Simulation summary

Formula	Space group	Case	Theory	Remark	Result
monoclinic HfO₂	P2₁/c	Os dopant on a Hf site (Os_Hf), charge 0, spin 1, about C1 symmetry, nucleus: O with 1 Os at 2.09 Å and 3 Hf at 2.16 to 2.29 Å, 2.09 Å from the atom with the most spin	r2SCAN on HSE06 geometries	in a test radical the isotropic part was over 25% off the all-electron value	¹⁷O isotropic hyperfine coupling constant -9.27 MHz; anisotropic part b of the ¹⁷O hyperfine interaction (A∥ = a_iso + 2b) 2.82 MHz
corundum (Al₂O₃)	-	Tc dopant on an Al site (Tc_Al), charge +2, spin 1, about C1 symmetry, nucleus: O with 1 Tc at 1.85 Å and 3 Al at 1.90 to 2.12 Å, 1.85 Å from the atom with the most spin	DD-PBE0 on HSE06 geometries	-	¹⁷O isotropic hyperfine coupling constant -0.29 MHz; anisotropic part b of the ¹⁷O hyperfine interaction (A∥ = a_iso + 2b) -7.16 MHz; ¹⁷O quadrupolar coupling constant C_Q -2.66 MHz; spin-up minus spin-down electron count in the atom's Voronoi cell 0.053 electrons
ordered Hf₀.₅Zr₀.₅O₂	Pc	complex of a Ta dopant on a Hf site and an interstitial H atom (Ta_Hf–Hᵢ), polar orthorhombic phase, Hf and Zr in alternate (001) planes, charge -1, spin 1/2, about C1 symmetry, nucleus: O with 1 Ta at 2.05 Å, 2 Zr at 2.05 to 2.13 Å and 1 H at 2.28 Å, 2.05 Å from the atom with the most spin	r2SCAN on HSE06 geometries	in a test radical the isotropic part was over 25% off the all-electron value	¹⁷O isotropic hyperfine coupling constant -6.68 MHz; anisotropic part b of the ¹⁷O hyperfine interaction (A∥ = a_iso + 2b) -5.37 MHz
β-Ga2O3	C2/m	Os on Ga's site, charge +1, spin 1, on the Ga site with 6 O at a mean 2.00 Å, about Cs symmetry, nucleus: O with 3 Ga at 1.90 to 2.17 Å and 1 Os at 1.98 Å, 1.98 Å from the atom with the most spin	r2SCAN on HSE06 geometries	in a test radical the isotropic part was over 25% off the all-electron value	¹⁷O isotropic hyperfine coupling constant -4.95 MHz; anisotropic part b of the ¹⁷O hyperfine interaction (A∥ = a_iso + 2b) 2.86 MHz
monoclinic ZrO₂	-	complex of a Mg dopant on a Zr site and a Ti dopant on a Zr site (Mg_Zr–Ti_Zr), charge -1, spin 1/2, about C1 symmetry, nucleus: O with 3 Zr at 2.06 to 2.22 Å, 2.62 Å from the atom with the most spin	PBEsol on HSE06 geometries	this charge is never the stable one	¹⁷O isotropic hyperfine coupling constant -10.7 MHz; anisotropic part b of the ¹⁷O hyperfine interaction (A∥ = a_iso + 2b) -16.3 MHz; spin-up minus spin-down electron count in the atom's Voronoi cell 0.105 electrons
cubic Y₂O₃	Ia-3	complex of a Hf dopant on an Y site and the O vacancy (Hf_Y–V_O), charge 0, spin 1/2, on the Y site with 6 O at a mean 2.28 Å, about C1 symmetry, nucleus: O with 4 Y at 2.23 to 2.26 Å, 2.24 Å from the atom with the most spin	DD-PBE0 on HSE06 geometries	-	¹⁷O isotropic hyperfine coupling constant -7.29 MHz; anisotropic part b of the ¹⁷O hyperfine interaction (A∥ = a_iso + 2b) -2.22 MHz; ¹⁷O quadrupolar coupling constant C_Q -0.73 MHz; spin-up minus spin-down electron count in the atom's Voronoi cell 0.056 electrons
rutile GeO₂	P4₂/mnm	Y dopant on a Ge site (Y_Ge), charge 0, spin 1/2, about Cs symmetry, nucleus: O with 2 Ge at 1.93 to 1.96 Å and 1 Y at 2.30 Å, with the most spin	HSE06 hybrid DFT	-	¹⁷O isotropic hyperfine coupling constant -51.5 MHz; anisotropic part b of the ¹⁷O hyperfine interaction (A∥ = a_iso + 2b) -121 MHz; ¹⁷O quadrupolar coupling constant C_Q -11.9 MHz; EFG asymmetry parameter η 0.78; spin-up minus spin-down electron count in the atom's Voronoi cell 0.789 electrons; atomic s spin population ρ_s (PAW sphere) 0.012 electrons
sinoite (Si₂N₂O)	-	complex of an Al dopant on a Si site and a B dopant on a Si site (Al_Si–B_Si), charge -1, spin 1/2, about C1 symmetry, nucleus: O with 2 Si at 1.62 to 1.63 Å, 2.72 Å from the atom with the most spin	r2SCAN on HSE06 geometries	in a test radical the isotropic part was over 25% off the all-electron value	¹⁷O isotropic hyperfine coupling constant -2.13 MHz; anisotropic part b of the ¹⁷O hyperfine interaction (A∥ = a_iso + 2b) -4.08 MHz
Mg1 O1	-	Os dopant on a Mg site (Os_Mg), charge +3, spin 3/2, about Oh symmetry, nucleus: O with 1 Os at 1.96 Å and 5 Mg at 2.17 to 2.33 Å, 1.96 Å from the atom with the most spin, mean of 6 alike	DD-PBE0 on HSE06 geometries	-	¹⁷O isotropic hyperfine coupling constant -4.01 MHz; anisotropic part b of the ¹⁷O hyperfine interaction (A∥ = a_iso + 2b) 4.28 MHz; ¹⁷O quadrupolar coupling constant C_Q -4.15 MHz; spin-up minus spin-down electron count in the atom's Voronoi cell 0.134 electrons
A-type La₂O₃	-	complex of a Ge dopant on a La site and a Si dopant on a La site (Ge_La–Si_La), charge +1, spin 1/2, about C1 symmetry, nucleus: O with 1 Si at 1.67 Å and 2 La at 2.42 to 2.43 Å, 2.77 Å from the atom with the most spin	HSE06 hybrid DFT	this charge is never the stable one	¹⁷O isotropic hyperfine coupling constant -38.0 MHz; anisotropic part b of the ¹⁷O hyperfine interaction (A∥ = a_iso + 2b) -6.11 MHz; ¹⁷O quadrupolar coupling constant C_Q -2.21 MHz; EFG asymmetry parameter η 0.69; spin-up minus spin-down electron count in the atom's Voronoi cell 0.050 electrons; atomic s spin population ρ_s (PAW sphere) 0.005 electrons
tetragonal Hf1 O4 Si1	I4₁/amd	Ni dopant on a Hf site (Ni_Hf), charge 0, spin 1, about C1 symmetry, nucleus: O with 1 Si at 1.63 Å, 1 Hf at 2.06 Å and 1 Ni at 2.14 Å, 2.14 Å from the atom with the most spin	HSE06 hybrid DFT	-	¹⁷O isotropic hyperfine coupling constant -16.4 MHz; anisotropic part b of the ¹⁷O hyperfine interaction (A∥ = a_iso + 2b) -3.88 MHz; spin-up minus spin-down electron count in the atom's Voronoi cell 0.034 electrons; atomic s spin population ρ_s (PAW sphere) 0.004 electrons; p-projected spin magnetization within the atom's PAW sphere 0.028 electrons
α-quartz SiO2	P3221	Ga on Si's site next to interstitial Li, charge +1, spin 1/2, about C1 symmetry, nucleus: O with 2 Si at 1.59 to 1.64 Å, 2.52 Å from the atom with the most spin	r2SCAN on HSE06 geometries	HSE06, which gave the structure, may spread the hole too far; in a test radical the isotropic part was over 25% off the all-electron value	¹⁷O isotropic hyperfine coupling constant -15.1 MHz; anisotropic part b of the ¹⁷O hyperfine interaction (A∥ = a_iso + 2b) -17.3 MHz